Formula	Symmetry	Case	Functional	Remark	Result
BaPbZr$_2$O$_6$	Pmm2, no. 25	-1% uniaxial strain parallel to [010]	DFT (PBEsol)	-	strain energy 1.066 meV atom⁻¹; tension-positive uniaxial stress -2.284 GPa
CdMgZn$_2$Te$_4$	Pmm2, no. 25	+4.5% uniaxial deformation along [010], cell otherwise fixed	PBE+D3(BJ)	-	strain energy 13.37 meV atom⁻¹; tension-positive uniaxial stress 2.815 GPa
Hf2Zr2NbC3N2	Imm2	-1.5% biaxial strain in the (100) plane	PET-OMat-S (machine-learned potential)	-	strain energy 9.238 meV atom⁻¹; average in-plane normal stress (+ tensile, − compressive) -8.250 GPa
zinc-blende beryllium selenide	-	+1% uniaxial strain parallel to [110]	DFT (PBEsol)	-	strain energy 0.674 meV atom⁻¹; tension-positive uniaxial stress 1.332 GPa
RbKLa$_2$Te$_4$	C2/m, no. 12	+1.5% uniaxial deformation along [001], cell otherwise fixed	MACE-MPA-0 (machine-learned potential)	-	strain energy 1.553 meV atom⁻¹; tension-positive uniaxial stress 0.803 GPa
Sn2ZnO3	-	sheet, +4% biaxial strain in its plane	r2SCAN meta-GGA	doubtful: it relaxed to a cell whose proportions differ from the given one's by over 8%	strain energy 22.53 meV atom⁻¹; avg. in-plane σ$_{2D}$ (tension > 0) 2.484 N/m
YScIn$_2$N$_4$	Pmmm, no. 47	+2% uniaxial strain parallel to [001]	PET-MAD-S 1.6 (machine-learned potential)	-	strain energy 4.903 meV atom⁻¹; tension-positive uniaxial stress 6.047 GPa
YSc2InN4	I-4m2	-0.75% biaxial strain in the (001) plane	DFT (PBEsol)	-	strain energy 1.652 meV atom⁻¹; average in-plane normal stress (+ tensile, − compressive) -2.926 GPa